crystal & space group & case & theory & remark & result \\
\hline
amorphous InGaZnO_x (In/Ga/Zn molar ratio 2/1/1) & - & O atom (bonded to 3 In and 1 Zn; to 2 In and 1 Zn without the defect; 2.90 Å from the defect) at interstitial H (charge -1; as H on metal; nearest metals In at 1.8 Å, In at 2.7 Å, Zn at 2.8 Å, Zn at 2.9 Å and Zn at 3.5 Å) & LAK on r2SCAN geometries & such values missed their lab check; a learned potential made the glass; usually not the lowest form at this charge & ¹⁷O quadrupole coupling constant (C_Q) 3.64 MHz \\
wurtzite AlN & P63mc & Hf on Al's site next to Zr on Al's site, charge -1, spin 1/2, about Cs symmetry, nucleus: Al with 4 N at 1.80 to 1.92 Å, 3.22 Å from the atom with the most spin, mean of 2 alike & r2SCAN on HSE06 geometries & - & ²⁷Al nuclear quadrupole coupling constant (NQCC) -4.78 MHz; Voronoi spin population of the atom 0.005 electrons \\
rhodium & No. 225 & cleavage fracture on a (111) plane decorated with Zr_Rh substitutional defects, 4.0 Zr atoms/nm² (1 per 4 primitive surface cells), charge-neutral supercell, cleaved between atomic layers 2.19 Å apart & r²SCAN & not checked against measurements; r2SCAN probably overstates the clean faces' magnetism & relaxed cleavage energy (sum over both faces) 4.47 J/m^2 \\
wurtzite ZnO & P63mc & Ag on Zn's site next to N on O's site, charge +3, spin 1/2, about Cs symmetry, nucleus: N with 1 O at 1.23 Å and 1 Ag at 2.04 Å, part of the defect and with the most spin & HSE06 & - & ¹⁴N isotropic hyperfine coupling constant 18.3 MHz; ¹⁴N anisotropic hyperfine constant b (A∥ = a + 2b) 36.0 MHz; ¹⁴N quadrupole coupling constant e²qQ/h 4.07 MHz; nuclear quadrupole coupling asymmetry η 0.83; Voronoi spin population of the atom 0.814 electrons; site-projected net spin of s character (PAW sphere) 0.016 electrons \\
amorphous InGaZnO_x (In/Ga/Zn molar ratio 1/3/2) & - & In atom (bonded to 6 O; 3.74 Å from the defect) at an O vacancy holding two H (charge +2; as one H on metal and a hydroxyl; the missing O was bonded to 2 Ga and 2 Zn; nearest metals Zn at 1.5 Å, Ga at 1.9 Å, Zn at 2.2 Å, Ga at 2.3 Å and Ga at 3.3 Å) & LAK on r2SCAN geometries & such values missed their lab check, which had only other elements; a learned potential made the glass; the sign means little, as η is near 1 & ¹¹⁵In nuclear quadrupole coupling constant (C_Q) -233 MHz \\
4H-silicon carbide & - & Be replacing Si adjacent to Mg replacing Si, ground-state structure at each charge state q & HSE06 & the spin is unsure; its two charges lie on unlike sites or axes; it may have changed its form; not checked against measurements & defect level E(-1/-2) − E_v, (001) biaxial strain of +2% 0.987 eV \\
rutile tin dioxide & - & Co replacing Sn, charge 0, spin 1/2, about D2h symmetry, nucleus: Sn with 6 O at 2.06 to 2.07 Å, 5.74 Å from the atom with the most spin, mean of 8 alike & r2SCAN on HSE06 geometries & the isotropic part lacks core polarization & ¹¹⁹Sn isotropic hyperfine parameter -0.92 MHz; ¹¹⁹Sn dipolar hyperfine coupling T (A∥ = a_iso + 2T) -0.11 MHz \\
diffusion of the pair of substitutional Cu and a vacancy on Si sites along the (112)[1-10] symmetric tilt grain boundary in C11b MoSi2 & - & - & PBEsol & not checked against measurements & segregation energy of the defect from the MoSi2 lattice interior (negative = trapped at the boundary) -2.21 eV \\